{"compound": "Ti-Co-Ni-Al compound TiCo2Ni3Al4", "space_group": "P4mm", "system": "substitutional Ge on the Al site (Ge_Al) (site 3 of 4), 1 in every 16 substituted", "method": "r2SCAN", "substitutional energy [eV]": 1.13}
{"compound": "orthorhombic BaO3Ti", "system": "substitutional As on the O site (As_O) (next to 2 Ti), 1 in every 24 substituted", "method": "PBEsol+SOC", "remark": "doubtful: the moment doesn't fit the electron count, so bands are partly filled on this k-mesh", "net spin magnetisation per cell [μB]": 0.786, "largest atomic spin magnetic moment [μB]": 0.256, "maximum absolute site-resolved orbital moment m_orb [μB]": 0.010}
{"compound": "La-Ir-Ga compound La3Ir3Ga2", "space_group": "Cmcm", "method": "PBEsol", "lowest Γ-point phonon frequency excluding acoustic modes (imaginary reported as negative) [cm-1]": 33.62}
{"compound": "AlGaSSe", "space_group": "P-3m1", "system": "neutral vacancy on the S sublattice (V_S), 32-site supercell", "method": "r2SCAN+D3(BJ)", "remark": "doubtful: the cell, or its vacuum, may be too small for this result", "mean outward displacement of first-shell atoms from the defect site [Å]": 0.535, "maximum host-atom displacement Δr_max [Å]": 0.544}